DFT results

Calculations on substitutional technetium on the titanium site (Tc_{Ti}) in rutile (TiO2) (charge -2, spin 3/2, about Cs symmetry, nucleus: O with 2 Ti at 1.86 to 1.94 Å and 1 Tc at 2.05 Å, 2.05 Å from the atom with the most spin, mean of 2 alike) with PBEsol on HSE06 geometries (remark: this charge is never the stable one) yield an isotropic ¹⁷O hyperfine constant A_iso of -0.40 MHz, a uniaxial hyperfine constant b of the oxygen-17 nucleus (A∥ = a + 2b) of -1.85 MHz, a ¹⁷O quadrupole coupling constant of -2.63 MHz and a spin-up minus spin-down electron count in the atom's Voronoi cell of 0.045 electrons.
With r²SCAN + T-matrix and Boltzmann transport, we obtain for substitutional manganese on the zinc site (Mn_{Zn}) in wurtzite ZnO (defect conc. 1E20/cm3, q = +1, 4 unpaired e⁻, excl. free-carrier scattering) (remark: this method missed its lab check on dopants that give free carriers; the defect's scattering is probably a little low; leaves out scattering by the defect's spin or reorientation) a ⟨τph-def⁻¹⟩ at 1.5 THz (IFC perturbation only) of 6.2 ns⁻¹, a ⟨τph-def⁻¹⟩ at 2 THz (IFC perturbation only) of 49 ns⁻¹, a ⟨τph-def⁻¹⟩ at 3 THz (IFC perturbation only) of 26 ns⁻¹ and a ⟨τph-def⁻¹⟩ at 4 THz (IFC perturbation only) of 25 ns⁻¹.
With ωB97M-V//ωB97X-D3(BJ), we obtain for the gas-phase conversion of the N,N'-dimethylacetamidinate complex Rh(Me-amd)(CO)2 to RhH(Me-amd)(PH2)(CO)2 by oxidative addition of PH3 (Me-amd: N,N'-dimethylacetamidinate) (remark: this method missed its lab check on transition metals' reaction enthalpies) a ΔH_rxn at 298 K of 10.2 kJ/mol, a reaction Gibbs free energy (T = 100 °C, p = 1 bar) of 66.4 kJ/mol, a reaction Gibbs free energy (T = 200 °C, p = 1 bar) of 81.8 kJ/mol, a reaction Gibbs free energy (T = 300 °C, p = 1 bar) of 97.0 kJ/mol and a reaction Gibbs free energy (T = 400 °C, p = 1 bar) of 112.1 kJ/mol.
Calculations on a surface Ru atom (bonded to H and 9 Ru, and to C of the adsorbate; 1.2 Å below the adsorbate-free surface's top heavy atom) beside intact adsorbed Pt(MeCp)Me3 on (2×2)-O/Ru(0001) (0.25 ML, hcp hollow) (adsorbed at a surface density of 0.99 × 10¹⁴ per cm²) with PBEsol ΔSCF on r²SCAN+rVV10 geometries (remark: its lab check passed, but had no case like this; partly dissociated, with a bond stretched by over 18%) yield a Ru 3d5/2 CLS relative to the substrate component of -0.33 eV.
With HSE06 ΔSCF on r²SCAN+rVV10 geometries, we obtain for an N atom (in C4H13N2Si; bonded to 2 C and Si; one of 2 alike) of the adsorbed product of the step Ge-H* + SiH(NMe2)3 → Ge-SiH(NMe2)2* + HNMe2 on Ge(100)-(2×1), with one H on each dimer atom (coverage 0.78 per nm²) (remark: not checked against measurements; the product may have lower forms) a ΔEB(N 1s) relative to gas-phase 3DMAS (N bound to 2 C and Si) of -0.90 eV.
Calculations on an additional Ar atom in a-Ta2N (in one cell, at the most stable site, with nearby atoms N 2.71, N 2.72, Ta 2.74, N 2.81, Ta 2.82, Ta 2.86, N 2.92, N 2.97, Ta 3.17, Ta 3.30, Ta 3.38, Ta 3.47 Å away, without zero-point energy) with RPBE on rescaled r²SCAN geometries (remark: not checked against measurements; the glass itself settled at a site, which makes this unsure; a learned potential made the glass) yield a dissolution energy at the most stable site per atom, from Ar gas of 3.82 eV.
Calculations on O_i defect in amorphous In-Ga-Zn oxide, cation ratio In:Ga:Zn = 2:1:3 (at a site where it rests at charge 0 as a peroxide ion, with O bonded to Zn at 2.01 Å, Ga at 2.13 Å, Zn at 2.39 Å, and O bonded to Zn at 1.98 Å, Zn at 2.09 Å, In at 2.50 Å) with HSE06 (remark: a learned potential made the glass; not checked against measurements, and a related check on crystals missed; a single hole may be bound too weakly; one site in one model; includes a lasting rearrangement of the glass) yield a (-1/-2) double acceptor level below the conduction band of 0.72 eV and a (-1/-2) double acceptor level above the valence band of 1.39 eV.
Calculations on the fluorine–vacancy complex (F_{O}–V_{Ga}) in beta-Ga2O3 (4 O around the Ga site (mean 1.84 Å) and 3 Ga around the O site (mean 1.91 Å), M = 3 μ_B for charge +1, 2 μ_B for charge 0, charge +1 in its metastable form) with HSE06 yield a (+1/0) donor level above the valence band of 0.56 eV and a (+1/0) donor level below the conduction band of 3.64 eV.
Calculations on the iron interstitial (Fe_{i}) in ordered In0.25Al0.75As in P-43m (chemically ordered alloy) with r²SCAN yield a nearest-neighbor Fe-As distance (charge state +2) of 2.45 angstrom, a nearest-neighbor Fe-As distance (charge state +1) of 2.37 angstrom and a nearest-neighbor Fe-As distance (charge state 0) of 2.41 angstrom.
With r²SCAN, we obtain for boron segregated at the Ir(111)∥N-terminated wz-AlN(000-1) coincidence interface (interfacial solute density of one atom per 0.77 nm², 4:3 surface cells in coincidence at 30°, AlN side strained by 1% and 1%) (remark: not checked against measurements; an idealized interface, with no sites tried inside the AlN; the fracture surfaces are metastable) a free-surface segregation energy from an interstitial site in bulk Ir (negative if bound), solute on the Ir fracture surface of -2.10 eV.
Calculations on an extra C atom in amorphous Ru37Ta37N26 (in one cell, at the highest saddle of the easiest endless path, with nearby atoms Ru 1.83, Ru 1.88, Ru 2.02, Ru 2.11 Å away, without zero-point energy) with RPBE on rescaled r²SCAN geometries (remark: not checked against measurements; an unconverged hop may be higher; for H in metallic glasses such barriers are mostly above the measured ones; a learned potential made the glass) yield an activation energy of permeability per atom relative to diamond of 1.41 eV and an activation energy for diffusion Qd of 1.69 eV.
With LAK with a full core hole on r²SCAN geometries, we obtain for an O atom (neighbours Ga at 1.85 Å (which has 4 O), Ga at 1.87 Å (4 O), In at 2.28 Å (6 O); 2.49 Å from the defect) at an O vacancy (charge 0; the missing O was bonded to 2 Ga and 1 Zn; nearest metals Ga at 1.6 Å, Zn at 1.7 Å, Ga at 2.2 Å, Ga at 2.6 Å and In at 3.3 Å) in amorphous In-Ga-Zn oxide (In:Ga:Zn = 1:4:1) (1 eV broadening, energy scale calibrated to ZnO's measured peak) (remark: such values missed their lab check; a learned potential made the glass) an O K-edge onset energy (σ = 0.25 Mb) of 531.89 eV, a normalized first moment of the O K-edge XAS spectrum over 528–548 eV of 538.55 eV, an oxygen K-edge absorption peak energy (1st of 3 peaks) of 534.0 eV, an O K-edge NEXAFS peak energy (2nd peak out of 3) of 539.5 eV and an O K-edge absorption peak energy (3rd of 3 peaks) of 542.5 eV.
Calculations on the reaction Si-O + H2 → Si-H + H-O of one molecule with one Si-O bond in low-density amorphous SiO2 (at the top of the barrier, for one 1.62 Å bond picked for a low TS, first shell of attacked Si: 4 O, of leaving O: 2 Si, angle at that O: 129°) with r²SCAN+rVV10 (remark: the glass is a bond-switching model) yield an imaginary normal-mode frequency with the remainder of the glass matrix immobilized of 1162 cm^-1, an interatomic distance from the attacked Si center to the leaving-group O of 1.80 angstrom, an interatomic distance from the attacked Si center to the attacking H of the reacting molecule of 1.64 angstrom, a distance between the attacking H of the molecule and the transferred H of 1.17 angstrom and a separation between the departing oxygen and the hydrogen being transferred of 1.13 angstrom.
Calculations on an extra Ir atom in ordinary-density amorphous SiO2 built by bond switching (q = 0, average of the lowest-energy sites of the cells) with r²SCAN+rVV10 on r²SCAN geometries (remark: not checked against measurements; the glass is a bond-switching model) yield a dissolution energy relative to bulk Ir of 4.76 eV and a solution energy relative to a free Ir atom of -2.81 eV.
Calculations on Bi migration by the vacancy mechanism in TaN in P-6m2 (on Ta's site, paired with a vacancy of Ta, rich limits set by the pure elements or spontaneous vacancies, ignoring other compounds) with r²SCAN (remark: this method missed its lab check; a structure wasn't relaxed in its final electronic state; diffusion in real samples may be far faster) yield an activation energy of diffusion with equilibrium vacancies, Ta-rich of 6.70 eV and an activation energy of diffusion with equilibrium vacancies, N-rich of 4.04 eV.
Calculations on a B atom (in B2H5; bonded to 3 H and B, and to Al of the surface) of the adsorbed product of the step B2H6 → H* + B2H5* (B2H6 dissociates at its B-H bond) on bare Al(111) (coverage 0.91 per nm²) with r²SCAN+rVV10 (remark: the product may have lower forms) yield a shortest B-H bond distance of 1.19 angstrom, a largest bonded B–H distance of 1.32 angstrom, a boron–boron bond length of 1.76 angstrom, a bond length between adsorbate B and surface Al of 2.17 angstrom and a height along the surface normal, measured from the adsorbate-free slab's topmost heavy atom of 2.5 angstrom.